| formula | space group | case | functional | result |
|---|---|---|---|---|
| VW<sub>2</sub>Ge<sub>3</sub>Si<sub>3</sub> (110) | I4mm, no. 107 | slab thickness = 4.6 Å | r2SCAN | average nearest-neighbor distance 2.496 Å; height difference between the highest and lowest nuclei in the film 3.181 Å; minimum distance between any two atoms 2.334 Å |
| BaOsFeO<sub>6</sub> (11-20) | P312, no. 149 | slab thickness = 10.2 Å | r2SCAN | average nearest-neighbor distance 1.904 Å; height difference between the highest and lowest nuclei in the film 11.19 Å; minimum distance between any two atoms 1.668 Å |
| CaPd2Sn | Pmmn | (100) surface, 11.4 Å film | r2SCAN | average nearest-neighbor distance 2.753 Å; height difference between the highest and lowest nuclei in the film 8.986 Å; minimum distance between any two atoms 2.643 Å |
| Nb<sub>3</sub>WMo<sub>2</sub> | - | film with its surfaces parallel to the (010) planes, ~8 Å slab cut parallel to {100} of the tetragonal parent structure, with Re occupying the outermost Mo sites | PBEsol | average nearest-neighbor distance 2.604 Å; thickness excluding van der Waals radii 6.391 Å; substituent–host nearest-neighbor distance in the film 2.545 Å |
| CrB-type manganese monoboride (100) | - | slab thickness = 5.8 Å | r2SCAN | average nearest-neighbor distance 1.945 Å; height difference between the highest and lowest nuclei in the film 4.599 Å; minimum distance between any two atoms 1.683 Å |
| MgBiO<sub>3</sub> (11-20) | R-3, no. 148 | slab thickness = 5.6 Å | HSE06 | average nearest-neighbor distance 1.973 Å; height difference between the highest and lowest nuclei in the film 4.424 Å; minimum distance between any two atoms 1.889 Å |
| AgSbSe<sub>3</sub> (100) | C2/m, no. 12 | slab thickness = 20.4 Å | r2SCAN | average nearest-neighbor distance 2.625 Å; height difference between the highest and lowest nuclei in the film 18.86 Å; minimum distance between any two atoms 2.306 Å |
| Pb<sub>2</sub>SnSSe<sub>2</sub> (100) | Imm2, no. 44 | slab thickness = 8.4 Å | HSE06 | average nearest-neighbor distance 2.732 Å; height difference between the highest and lowest nuclei in the film 6.639 Å; minimum distance between any two atoms 2.597 Å |
| Ag<sub>5</sub>Al | - | film with its surfaces parallel to the (10-10) planes, ~9 Å thick ({11-20} of the parent hexagonal lattice), outermost Ag replaced by Li | PBEsol | average nearest-neighbor distance 2.682 Å; thickness excluding van der Waals radii 7.124 Å; substituent–host nearest-neighbor distance in the film 2.635 Å |
| Ta<sub>5</sub>Mo<sub>4</sub> (100) | I4/mmm, no. 139 | slab thickness = 4.8 Å | r2SCAN | average nearest-neighbor distance 2.637 Å; height difference between the highest and lowest nuclei in the film 2.982 Å; minimum distance between any two atoms 2.606 Å |
| Sr2Ag2In | C2/c | (100) surface, 15.4 Å film | r2SCAN | average nearest-neighbor distance 2.997 Å; height difference between the highest and lowest nuclei in the film 13.52 Å; minimum distance between any two atoms 2.822 Å |
| Ge<sub>3</sub>O<sub>4</sub> (010) | Pbam, no. 55 | slab thickness = 20.9 Å | HSE06 | average nearest-neighbor distance 1.910 Å; height difference between the highest and lowest nuclei in the film 19.44 Å; minimum distance between any two atoms 1.796 Å |
| TaVMo | - | film with its surfaces parallel to the (100) planes, thickness ≈ 8 Å, indices referred to the ordered cell, Nb substituted for the outermost V | PBEsol | average nearest-neighbor distance 2.593 Å; thickness excluding van der Waals radii 6.295 Å; substituent–host nearest-neighbor distance in the film 2.549 Å |
| Sn2RhZnSr(100) surface | P4/nmm | 4.6 Å thick | r2SCAN | average nearest-neighbor distance 2.748 Å; height difference between the highest and lowest nuclei in the film 3.413 Å; minimum distance between any two atoms 2.630 Å |
| Sc<sub>2</sub>Te<sub>3</sub> (scandium sesquitelluride) | C2/m, no. 12 | (010)-oriented surface, slab thickness = 12.2 Å | HSE06 | average nearest-neighbor distance 2.840 Å; height difference between the highest and lowest nuclei in the film 10.51 Å; minimum distance between any two atoms 2.772 Å |
| Ga<sub>3</sub>NPSb (100) | Imm2, no. 44 | slab thickness = 5.5 Å | r2SCAN | average nearest-neighbor distance 2.208 Å; height difference between the highest and lowest nuclei in the film 4.864 Å; minimum distance between any two atoms 1.935 Å |